Computed values

- Ruddlesden-Popper Sr2TiO4 with 2 Sr replaced by La and 2 Ti replaced by Al per 4 formula units, lowest arrangement found, stress-free, space group Pmma, the ideal Ruddlesden-Popper cell's axes a ≤ b, single domain at 0 K and fixed strain: DFT-LDA (remark: the same calculation in r2SCAN+rVV10 missed its lab check) lowest principal static k-value 18.8, second-largest principal static dielectric constant 25.3, largest eigenvalue of the static dielectric tensor 32.3
- anatase TiO2 with 1 Al for Ti and 1 P for Ti in 8 formula units, lowest arrangement found, stress-free, space group P1, the ideal anatase cell's axes a ≤ b, single domain at 0 K and fixed strain: GGA-PBEsol (remark: the same calculation in r2SCAN+rVV10 missed its lab check; the cell is polar, so this may be a frozen ferroelectric's response) lowest principal static k-value 18.6, second-largest principal static dielectric constant 32.3, largest eigenvalue of the static dielectric tensor 43.3
- Si-substituted perovskite SrHfO3 (1 Si on Hf sites per 8 formula units), stress-free, space group R-3, pseudocubic axes a ≤ b ≤ c, single domain at 0 K and fixed strain: GGA-PBEsol (remark: the same calculation in r2SCAN+rVV10 missed its lab check) lowest principal static k-value 31.1, second-largest principal static dielectric constant 31.1, largest eigenvalue of the static dielectric tensor 54.6
- perovskite-structured SrHfO3, (110) film at 0% biaxial strain, space group P-1, pseudocubic axes a ≤ b, single domain at 0 K and fixed strain: GGA-PBEsol (remark: not checked against measurements) lowest principal static k-value 27.8, second-largest principal static dielectric constant 31.0, largest eigenvalue of the static dielectric tensor 31.9
- Hf-substituted perovskite SrTiO3 (1 Hf on Ti sites per 4 formula units), (001) film clamped to the lattice of SrMoO3, space group P1, pseudocubic axes a ≤ b, single domain at 0 K and fixed strain: DFT-LDA (remark: the same calculation in r2SCAN+rVV10 missed its lab check; for one orientation of the dopants; the cell is polar, so this may be a frozen ferroelectric's response; omits the quantum motion that keeps real SrTiO3 non-polar) lowest principal static k-value 62.7, second-largest principal static dielectric constant 82.0, largest eigenvalue of the static dielectric tensor 108
- TiO2 (rutile phase, 8-f.u. supercell, 1 Ti replaced with Ge), (110) film clamped to the lattice of RuO2, space group Cm, the ideal rutile cell's axes a ≤ b, single domain at 0 K and fixed strain: GGA-PBEsol (remark: the same calculation in r2SCAN+rVV10 missed its lab check; a very soft mode makes the permittivity uncertain normal to the film; for one orientation of the dopants; the cell is polar, so this may be a frozen ferroelectric's response; undoped rutile TiO2 comes out much too soft) lowest principal static k-value 151, second-largest principal static dielectric constant 291, largest eigenvalue of the static dielectric tensor 319
- rutile TiO2 supercell (8 formula units) containing 2 interstitial H plus 2 La substituting for Ti, lowest arrangement found, stress-free, space group P1, the ideal rutile cell's axes a ≤ b, single domain at 0 K and fixed strain: GGA-PBEsol (remark: the same calculation in r2SCAN+rVV10 missed its lab check; the rutile cell is probably only metastable; the rutile cell is partly reconstructed; functionals disagree over twofold along one direction; functionals disagree on whether it's polar; the cell is polar, so this may be a frozen ferroelectric's response; undoped rutile TiO2 comes out much too soft) lowest principal static k-value 12.0, second-largest principal static dielectric constant 36.0, largest eigenvalue of the static dielectric tensor 55.4
- anatase-type TiO2 containing 2 interstitial H and 1 Ti-site Zn for every 8 formula units, lowest arrangement found, stress-free, space group P1, the ideal anatase cell's axes a ≤ b, single domain at 0 K and fixed strain: r2SCAN+rVV10 with PBEsol's Born charges and ε∞ (remark: this method missed its lab check; the cell is polar, so this may be a frozen ferroelectric's response) lowest principal static k-value 22.7, second-largest principal static dielectric constant 67.9, largest eigenvalue of the static dielectric tensor 75.1
- perovskite CaZrO3, (110) film at -2% biaxial strain, space group Pnma, pseudocubic axes a ≤ b, single domain at 0 K and fixed strain: DFT-LDA (remark: not checked against measurements) lowest principal static k-value 26.8, second-largest principal static dielectric constant 28.0, largest eigenvalue of the static dielectric tensor 35.6
- perovskite-structured SrZrO3, (111) film at -2% biaxial strain, space group P21/c, pseudocubic axes a ≤ b ≤ c, single domain at 0 K and fixed strain: r2SCAN+rVV10 with PBEsol's Born charges and ε∞ (remark: not checked against measurements) lowest principal static k-value 27.4, second-largest principal static dielectric constant 28.4, largest eigenvalue of the static dielectric tensor 33.5
- rutile TiO2 with 1 Mg for Ti and 1 O vacancy in 8 formula units, lowest arrangement found, (110) film at -2% biaxial strain, space group Cm, the ideal rutile cell's axes a ≤ b, single domain at 0 K and fixed strain: DFT-LDA (remark: the same calculation in r2SCAN+rVV10 missed its lab check; for one orientation of the dopants; the cell is polar, so this may be a frozen ferroelectric's response; undoped rutile TiO2 comes out much too soft) lowest principal static k-value 30.5, second-largest principal static dielectric constant 39.3, largest eigenvalue of the static dielectric tensor 70.6
- TiO2:Sc,F (rutile, 1 Sc_Ti + 1 F_O in 16 f.u.), lowest arrangement found, stress-free, space group Cm, the ideal rutile cell's axes a ≤ b, single domain at 0 K and fixed strain: DFT-LDA (remark: the same calculation in r2SCAN+rVV10 missed its lab check; functionals disagree on how polar it is; the cell is polar, so this may be a frozen ferroelectric's response; undoped rutile TiO2 comes out much too soft) lowest principal static k-value 172, second-largest principal static dielectric constant 218, largest eigenvalue of the static dielectric tensor 362
- anatase TiO2 with 1 P for Ti and 1 N for O in 8 formula units, lowest arrangement found, stress-free, space group P1, the ideal anatase cell's axes a ≤ b, single domain at 0 K and fixed strain: DFT-LDA (remark: the same calculation in r2SCAN+rVV10 missed its lab check; the cell is polar, so this may be a frozen ferroelectric's response) lowest principal static k-value 20.8, second-largest principal static dielectric constant 41.0, largest eigenvalue of the static dielectric tensor 50.7
- Ba-substituted perovskite SrTiO3 (4 Ba on Sr sites per 8 formula units), one quasi-random cell, (001) film clamped to the lattice of SrMoO3, space group Cc, pseudocubic axes a ≤ b, single domain at 0 K and fixed strain: DFT-LDA (remark: the same calculation in r2SCAN+rVV10 missed its lab check; a very soft mode makes the permittivity uncertain normal to the film; functionals disagree over twofold along one direction; for one orientation of the dopants; the cell is polar, so this may be a frozen ferroelectric's response; omits the quantum motion that keeps real SrTiO3 non-polar) lowest principal static k-value 84.7, second-largest principal static dielectric constant 151, largest eigenvalue of the static dielectric tensor 590
- Zr-substituted perovskite SrTiO3 (1 Zr on Ti sites per 4 formula units), (110) film at -2% biaxial strain, space group P1, pseudocubic axes a ≤ b, single domain at 0 K and fixed strain: DFT-LDA (remark: the same calculation in r2SCAN+rVV10 missed its lab check; for one orientation of the dopants; the cell is polar, so this may be a frozen ferroelectric's response; omits the quantum motion that keeps real SrTiO3 non-polar) lowest principal static k-value 90.8, second-largest principal static dielectric constant 125, largest eigenvalue of the static dielectric tensor 229
- rutile TiO2 with 2 Ti replaced by Ga and 1 by Mo in a supercell of 8 formula units, lowest arrangement found, stress-free, space group Imm2, the ideal rutile cell's axes a ≤ b, single domain at 0 K and fixed strain: r2SCAN+rVV10 with PBEsol's Born charges and ε∞ (remark: this method missed its lab check; the cell is polar, so this may be a frozen ferroelectric's response; undoped rutile TiO2 comes out much too soft) lowest principal static k-value 25.8, second-largest principal static dielectric constant 57.7, largest eigenvalue of the static dielectric tensor 138